With r2SCAN, we obtain for Au<sub>6</sub>Pd<sub>4</sub>V<sub>5</sub> [C2/m] a net magnetization of 0.00 Bohr magnetons per atom.
Calculations on MnF [R-3m] with HSE06 yield a net magnetization of 0.00 Bohr magnetons per atom.
Calculations on Cu<sub>4</sub>Ru<sub>2</sub>Si [Cmc2<sub>1</sub>] with r2SCAN yield a net magnetization of 0.00 Bohr magnetons per atom.
Calculations on NbAgS<sub>2</sub> [P-6m2] with r²SCAN+rVV10 yield a net magnetization of 0.00 Bohr magnetons per atom.
With r2SCAN, we obtain for Sc<sub>3</sub>SrAs<sub>3</sub> [C2/m] (remark: the magnetic order is undecided) a net magnetization of 0.03 Bohr magnetons per atom.
With r²SCAN+rVV10, we obtain for La4AsO2 [P3] a net magnetization of 0.02 Bohr magnetons per atom.
With r²SCAN+rVV10, we obtain for Sb<sub>2</sub>SiS<sub>5</sub> [P2/c] a net magnetization of 0.00 Bohr magnetons per atom.
With r²SCAN+rVV10, we obtain for InScSe<sub>3</sub> [Cmc2<sub>1</sub>] a net magnetization of 0.00 Bohr magnetons per atom.